Computed values

PBE0-D4//rev-vdW-DF2 predicts that solid Ti2(C8H14NO2)2(OiPr)6 (C8H14NO2 has SMILES COCCN=C(C)C=C(C)[O-]) (hypothetical P-1 molecular crystal with the packing of its Zr counterpart, primitive cell with Z = 1) (remark: the same calculation in rev-vdW-DF2 missed its lab check on differences between like compounds; melting and decomposition are ignored; this method overstates metal-organics' vapor pressures, on average over tenfold; a very soft mode may overstate the entropy and pressure) has a log10 of the vapor pressure in Pa (0 °C) of 4.1, a log10 of the vapor pressure in Pa (25 °C) of 5.6, a log10 of the vapor pressure in Pa (50 °C) of 7.0, a log10 of the vapor pressure in Pa (100 °C) of 9.1 and a sublimation temperature at a vapor pressure of 1 Torr of 248 K.

r2SCAN+rVV10//rev-vdW-DF2 predicts that solid Cu(C8H23Si3)(C11H20N2) (C8H23Si3 has SMILES CC[Si-]([Si](C)(C)C)[Si](C)(C)C, C11H20N2 has SMILES CC(C)(C)n1[c-][n+](C(C)(C)C)cc1) (molecular crystal, space group P-1, Z = 2 in the primitive cell) (remark: the same calculation in rev-vdW-DF2 missed its lab check on differences between like compounds; melting and decomposition are ignored) has a log10 of the vapor pressure in Pa (25 °C) of -6.6, a log10 of the vapor pressure in Pa (125 °C) of -0.1, a log10 of the vapor pressure in Pa (175 °C) of 2.0, a log10 of the vapor pressure in Pa (225 °C) of 3.7 and a sublimation temperature at a vapor pressure of 1 Torr of 451 K.

r2SCAN+rVV10//rev-vdW-DF2 gives solid In2(C7H17N2O)2(Me)4 (C7H17N2O has SMILES CN(C)CC([O-])CN(C)C) (molecular crystal, space group P-1, 1 formula unit per primitive cell, an ordered model of a disordered crystal) (remark: the same calculation in rev-vdW-DF2 missed its lab check on differences between like compounds; melting and decomposition are ignored; a very soft mode may overstate the entropy and pressure) a log10 of the vapor pressure in Pa (150 °C) of -1.1 and a log10 of the vapor pressure in Pa (200 °C) of 0.8.

rev-vdW-DF2 predicts that solid In2(C7H10F6NO2)2(Me)4 (C7H10F6NO2 has SMILES COCCNCC([O-])(C(F)(F)F)C(F)(F)F) (molecular crystal, space group P21/c, Z = 2 in the primitive cell) (remark: this method missed its lab check on differences between like compounds; melting and decomposition are ignored; this method overstates metal-organics' vapor pressures, on average over tenfold; this functional's sublimation energies depend on the pseudopotentials) has a log10 of the vapor pressure in Pa (100 °C) of -0.1.

PBE0-D4//rev-vdW-DF2 predicts that solid Fe(C6H8P)(C5H5) (C6H8P has SMILES PCc1cc[cH-]c1) (molecular crystal, space group P21/c, Z = 4 in the primitive cell) (remark: the same calculation in rev-vdW-DF2 missed its lab check on differences between like compounds; melting and decomposition are ignored; this method overstates metal-organics' vapor pressures, on average over tenfold) has a log10 of the vapor pressure in Pa (25 °C) of 0.9, a log10 of the vapor pressure in Pa (75 °C) of 3.0, a log10 of the vapor pressure in Pa (125 °C) of 4.5 and a sublimation temperature at a vapor pressure of 1 Torr of 326 K.

r2SCAN-D4//rev-vdW-DF2 predicts that solid Ga2(C2H6NO)2(Et)4 (C2H6NO has SMILES NCC[O-]) (molecular solid, space group: P21/c, formula units per primitive cell: 2, packing: hypothetical, from the Al analog) (remark: the same calculation in rev-vdW-DF2 missed its lab check on differences between like compounds; melting and decomposition are ignored; this method overstates metal-organics' vapor pressures, on average over tenfold; the molecule's bonding changes as it leaves the crystal) has a log10 of the vapor pressure in Pa (25 °C) of -2.4, a log10 of the vapor pressure in Pa (50 °C) of -0.8, a log10 of the vapor pressure in Pa (100 °C) of 1.8, a log10 of the vapor pressure in Pa (150 °C) of 3.7 and a sublimation temperature at a vapor pressure of 1 Torr of 382 K.

r2SCAN+rVV10//rev-vdW-DF2 predicts that solid C4N4S4Si (SMILES S=C=N[Si](N=C=S)(N=C=S)N=C=S) (molecular crystal, space group I41/a, Z = 8 in the primitive cell) (remark: the same calculation in rev-vdW-DF2 missed its lab check on differences between like compounds; melting and decomposition are ignored; a very soft mode may overstate the entropy and pressure) has a log10 of the vapor pressure in Pa (25 °C) of -0.5, a log10 of the vapor pressure in Pa (75 °C) of 2.2, a log10 of the vapor pressure in Pa (125 °C) of 4.3 and a sublimation temperature at a vapor pressure of 1 Torr of 346 K.

r2SCAN+rVV10//rev-vdW-DF2 gives solid Pt(C10H5F7NO)2 (C10H5F7NO has SMILES [O-]C(=Cc1ccccn1)C(F)(F)C(F)(F)C(F)(F)F) (molecular solid, space group: P21/c, formula units per primitive cell: 2, packing: hypothetical, from the Pd analog) (remark: the same calculation in rev-vdW-DF2 missed its lab check on differences between like compounds; melting and decomposition are ignored; a very soft mode may overstate the entropy and pressure) a log10 of the vapor pressure in Pa (25 °C) of -13.2, a log10 of the vapor pressure in Pa (175 °C) of -2.6, a log10 of the vapor pressure in Pa (225 °C) of -0.6, a log10 of the vapor pressure in Pa (275 °C) of 1.1 and a sublimation temperature at a vapor pressure of 1 Torr of 582 K.